Computed values

With HSEsol, we obtain for K3SeO4F (space group P-43m) an electron effective mass of 0.56 electron masses.
Calculations on La3LuPt4Sn2 (space group Amm2, orthorhombic) with PET-OMat-S (machine-learned potential) yield a volume of 24 Å³ per atom.